Simulation summary

ωB97X-D3(BJ) run on gaseous NbCl5(py)⁺, doublet, cation of: pentachloro(pyridine)niobium finished: highest Hirshfeld spin population on one Cl atom = 0.50, Hirshfeld spin population on the pyridine ligand = 0.00
ωB97X-D3(BJ) run on gaseous WCl5(thf)⁻, triplet, anion of: pentachloro(tetrahydrofuran)tungsten finished: highest Hirshfeld spin population on one Cl atom = 0.10, Hirshfeld spin population on the tetrahydrofuran ligand = 0.03